Computed values

We ran DFT-PBEsol on CY2Zn [P6_3/mmc] and found that its elastic constant C33 is 71.98 GPa, its elastic constant C44 is 7.58 GPa, its Poisson's ratio (Hill average) is 0.390, its longitudinal speed of sound in a polycrystal is 4.158 km/s, its transverse speed of sound in a polycrystal is 1.767 km/s and its elastic Debye temperature is 218.3 K. We ran DFT-PBEsol on AlIn2NSb2 [P3m1] and found that its elastic constant C33 is 113.6 GPa, its elastic constant C44 is 17.94 GPa, its Drude plasma energy (mean over directions) is 2.251 eV, its Drude plasma energy (in the basal plane) is 2.503 eV, its Drude plasma energy (along c) is 1.633 eV and its resistivity times mean free path, ρλ (mean over directions) is 53.76 10⁻¹⁶ Ω m². When Sn2TiTe6 [R-3] is calculated with rVV10 (remark: doubtful: it relaxed to a cell whose proportions differ from the given one's by over 8%), the elastic constant C33 is 47.07 GPa, the elastic constant C44 is 4.73 GPa and the Poisson's ratio (Hill average) is 0.401. We ran DFT-PBEsol on HfN2OZr [I4mm] and found that its elastic constant C33 is 278.2 GPa, its elastic constant C44 is 19.20 GPa, its Poisson's ratio (Hill average) is 0.384, its longitudinal speed of sound in a polycrystal is 6.016 km/s, its transverse speed of sound in a polycrystal is 2.610 km/s and its elastic Debye temperature is 339.5 K. When Ba2Cl6CsNa [R3] is calculated with DFT-PBEsol, the elastic constant C33 is 19.75 GPa, the elastic constant C44 is 6.81 GPa, the Poisson's ratio (Hill average) is 0.359, the longitudinal speed of sound in a polycrystal is 2.862 km/s, the transverse speed of sound in a polycrystal is 1.341 km/s and the elastic Debye temperature is 136.5 K. We ran DFT-PBEsol on In4BP5 [I-4m2] and found that its elastic constant C33 is 122.2 GPa, its elastic constant C44 is 42.60 GPa, its Poisson's ratio (Hill average) is 0.304, its Vickers hardness (empirical estimate) is 5.186 GPa, its longitudinal speed of sound in a polycrystal is 5.106 km/s and its transverse speed of sound in a polycrystal is 2.709 km/s. We ran hybrid DFT (HSE06) on InNSc2Y [P4/mmm] and found that its elastic constant C33 is 222.6 GPa, its elastic constant C44 is 77.10 GPa, its Poisson's ratio (Hill average) is 0.191, its longitudinal speed of sound in a polycrystal is 6.351 km/s, its transverse speed of sound in a polycrystal is 3.926 km/s and its elastic Debye temperature is 481.7 K. When OSZn2 [I-42d] is calculated with DFT-PBEsol, the elastic constant C33 is 136.8 GPa, the elastic constant C44 is 57.93 GPa, the Poisson's ratio (Hill average) is 0.345, the longitudinal speed of sound in a polycrystal is 5.615 km/s, the transverse speed of sound in a polycrystal is 2.731 km/s and the elastic Debye temperature is 370.0 K. We ran DFT-PBEsol on Nb3W4 [R3m] and found that its elastic constant C33 is 372.4 GPa, its elastic constant C44 is 116.5 GPa, its Poisson's ratio (Hill average) is 0.327, its longitudinal speed of sound in a polycrystal is 5.187 km/s, its transverse speed of sound in a polycrystal is 2.631 km/s and its elastic Debye temperature is 346.0 K. When CuGaTa4 [I422] is calculated with DFT-PBEsol, the elastic constant C33 is 362.8 GPa, the elastic constant C44 is 127.4 GPa, the Poisson's ratio (Hill average) is 0.276, the longitudinal speed of sound in a polycrystal is 4.932 km/s, the transverse speed of sound in a polycrystal is 2.743 km/s and the elastic Debye temperature is 360.4 K. We ran DFT-PBEsol on Al5InN6 [P31m] and found that its elastic constant C33 is 348.0 GPa, its elastic constant C44 is 96.19 GPa, its Poisson's ratio (Hill average) is 0.264, its Vickers hardness (empirical estimate) is 16.07 GPa, its longitudinal speed of sound in a polycrystal is 8.966 km/s and its transverse speed of sound in a polycrystal is 5.075 km/s. We ran DFT-PBEsol on Mg4IrPdIn2 [P-6m2] and found that its elastic constant C33 is 124.5 GPa, its elastic constant C44 is 23.31 GPa, its Poisson's ratio (Hill average) is 0.345, its longitudinal speed of sound in a polycrystal is 4.277 km/s, its transverse speed of sound in a polycrystal is 2.080 km/s and its elastic Debye temperature is 259.4 K. We ran BEEF-vdW on AuCaSb [P6_3mc] and found that its elastic constant C33 is 32.44 GPa, its elastic constant C44 is 21.91 GPa, its Poisson's ratio (Hill average) is 0.272, its longitudinal speed of sound in a polycrystal is 3.019 km/s, its transverse speed of sound in a polycrystal is 1.688 km/s and its elastic Debye temperature is 188.2 K. We ran r2SCAN+D3(BJ) on S4Se4TaTi3 [P3m1] and found that its elastic constant C33 is 36.32 GPa, its elastic constant C44 is 6.27 GPa and its Poisson's ratio (Hill average) is 0.289. We ran r2SCAN+rVV10 on SSe5Ti3 [P3m1] and found that its elastic constant C33 is 38.49 GPa, its elastic constant C44 is 13.36 GPa and its Poisson's ratio (Hill average) is 0.218. When BaBi2O6Zr [R-3] is calculated with DFT-PBEsol, the elastic constant C33 is 107.1 GPa, the elastic constant C44 is 32.79 GPa, the Poisson's ratio (Hill average) is 0.291, the longitudinal speed of sound in a polycrystal is 3.908 km/s, the transverse speed of sound in a polycrystal is 2.123 km/s and the elastic Debye temperature is 273.2 K. When AgHfSc4 [P4/mmm] is calculated with DFT-PBEsol, the elastic constant C33 is 102.7 GPa, the elastic constant C44 is 47.88 GPa, the Drude plasma energy (mean over directions) is 2.999 eV, the Drude plasma energy (in the basal plane) is 3.305 eV, the Drude plasma energy (along c) is 2.267 eV and the resistivity times mean free path, ρλ (mean over directions) is 12.55 10⁻¹⁶ Ω m². We ran hybrid DFT (HSE06) on AgPt2Zn [P4/mmm] and found that its elastic constant C33 is 196.2 GPa, its elastic constant C44 is 75.45 GPa, its Poisson's ratio (Hill average) is 0.354, its longitudinal speed of sound in a polycrystal is 3.989 km/s, its transverse speed of sound in a polycrystal is 1.897 km/s and its elastic Debye temperature is 256.3 K. We ran DFT-PBEsol on MoSi2C3 [I-4m2] and found that its elastic constant C33 is 372.6 GPa, its elastic constant C44 is 85.36 GPa, its Poisson's ratio (Hill average) is 0.327, its longitudinal speed of sound in a polycrystal is 8.471 km/s, its transverse speed of sound in a polycrystal is 4.297 km/s and its elastic Debye temperature is 641.2 K. When Al2N2Ti3V [P3m1] is calculated with DFT-PBEsol, the elastic constant C33 is 321.5 GPa, the elastic constant C44 is 139.8 GPa, the Poisson's ratio (Hill average) is 0.199, the longitudinal speed of sound in a polycrystal is 8.642 km/s, the transverse speed of sound in a polycrystal is 5.300 km/s and the elastic Debye temperature is 750.8 K. We ran DFT-PBEsol on B6Hf2Zr [P6/mmm] and found that its elastic constant C33 is 471.5 GPa, its elastic constant C44 is 275.2 GPa, its Poisson's ratio (Hill average) is 0.134, its longitudinal speed of sound in a polycrystal is 7.889 km/s, its transverse speed of sound in a polycrystal is 5.130 km/s and its elastic Debye temperature is 781.4 K. We ran DFT (LDA) on Al2Se4Te [I4/m] and found that its elastic constant C33 is 93.31 GPa, its elastic constant C44 is 21.34 GPa, its Poisson's ratio (Hill average) is 0.164, its longitudinal speed of sound in a polycrystal is 3.485 km/s, its transverse speed of sound in a polycrystal is 2.208 km/s and its elastic Debye temperature is 248.5 K. When K4Sb2Zn [R-3m] is calculated with vdW-DF-cx, the elastic constant C33 is 35.11 GPa, the elastic constant C44 is 2.25 GPa, the Poisson's ratio (Hill average) is 0.330, the longitudinal speed of sound in a polycrystal is 2.895 km/s, the transverse speed of sound in a polycrystal is 1.458 km/s and the elastic Debye temperature is 139.9 K. We ran DFT-PBEsol on GeNiSr [P4/nmm] and found that its elastic constant C33 is 26.10 GPa, its elastic constant C44 is 24.30 GPa, its Drude plasma energy (mean over directions) is 3.938 eV, its Drude plasma energy (in the basal plane) is 4.457 eV, its resistivity times mean free path, ρλ (mean over directions) is 13.04 10⁻¹⁶ Ω m² and its resistivity times mean free path, ρλ (in the basal plane) is 10.05 10⁻¹⁶ Ω m². We ran DFT-PBEsol on smithsonite (zinc carbonate) [R-3c] and found that its elastic constant C33 is 156.0 GPa, its elastic constant C44 is 43.48 GPa, its Poisson's ratio (Hill average) is 0.315, its longitudinal speed of sound in a polycrystal is 6.785 km/s, its transverse speed of sound in a polycrystal is 3.524 km/s and its elastic Debye temperature is 557.4 K. We ran DFT-PBEsol on Pd2V3 [I4/mmm] and found that its elastic constant C33 is 246.2 GPa, its elastic constant C44 is 77.09 GPa, its Drude plasma energy (mean over directions) is 4.566 eV, its Drude plasma energy (in the basal plane) is 5.052 eV, its Drude plasma energy (along c) is 3.391 eV and its resistivity times mean free path, ρλ (mean over directions) is 9.492 10⁻¹⁶ Ω m². We ran DFT-PBEsol on PdPt2Sb2 [R-3m] and found that its elastic constant C33 is 225.4 GPa, its elastic constant C44 is 51.77 GPa, its Poisson's ratio (Hill average) is 0.387, its longitudinal speed of sound in a polycrystal is 3.899 km/s, its transverse speed of sound in a polycrystal is 1.672 km/s and its elastic Debye temperature is 208.9 K. When Hf4AsC2S [P-6m2] is calculated with DFT-PBEsol, the elastic constant C33 is 336.7 GPa, the elastic constant C44 is 162.7 GPa, the Poisson's ratio (Hill average) is 0.228, the longitudinal speed of sound in a polycrystal is 5.458 km/s, the transverse speed of sound in a polycrystal is 3.240 km/s and the elastic Debye temperature is 433.6 K. When SiTi3Zn2 [P4/mmm] is calculated with hybrid DFT (HSE06), the elastic constant C33 is 184.0 GPa, the elastic constant C44 is 98.78 GPa, the Poisson's ratio (Hill average) is 0.307, the longitudinal speed of sound in a polycrystal is 5.909 km/s, the transverse speed of sound in a polycrystal is 3.121 km/s and the elastic Debye temperature is 421.2 K. When CHfN2Ta2 [I4mm] is calculated with DFT-PBEsol, the elastic constant C33 is 549.8 GPa, the elastic constant C44 is 118.3 GPa, the Drude plasma energy (mean over directions) is 7.768 eV, the Drude plasma energy (in the basal plane) is 9.320 eV, the Drude plasma energy (along c) is 2.702 eV and the resistivity times mean free path, ρλ (mean over directions) is 7.911 10⁻¹⁶ Ω m². We ran DFT-PBEsol on Mo3TaW [I4mm] and found that its elastic constant C33 is 485.4 GPa, its elastic constant C44 is 113.3 GPa, its Drude plasma energy (mean over directions) is 6.572 eV, its Drude plasma energy (in the basal plane) is 6.717 eV, its Drude plasma energy (along c) is 6.271 eV and its resistivity times mean free path, ρλ (mean over directions) is 10.02 10⁻¹⁶ Ω m². We ran DFT-PBEsol on ScB2C2 [I4/mcm] and found that its elastic constant C33 is 225.2 GPa, its elastic constant C44 is 55.91 GPa, its Poisson's ratio (Hill average) is 0.268, its longitudinal speed of sound in a polycrystal is 9.880 km/s, its transverse speed of sound in a polycrystal is 5.564 km/s and its elastic Debye temperature is 890.0 K.